First-principles data

Crystal & Symmetry & Case & Functional & Remark & Result \\
\hline
La3Tl3S3TeSe2 & Cm & shear strain of +3.6% between the [100] and [010] directions & r²SCAN & - & mean distance to the closest neighbouring atom 3.026 Å; min. S–1NN distance 2.855 Å; distance from S to its farthest first-shell neighbor 2.913 Å \\
YSc3C2Te2 & P3m1 & - & PBEsol & without LO-TO splitting & top zone-centre optical mode 479 cm⁻¹ \\
VWO5 & Amm2 & - & optB86b-vdW+SOC & - & net magnetization 0.12 Bohr magnetons per atom \\
ordered Mg0.5Zn0.5Se & R-3m & biaxially strained by -2% in the (0001) plane & HSE06 & - & theoretical lowest direct band-gap energy E_dir 1.607 eV \\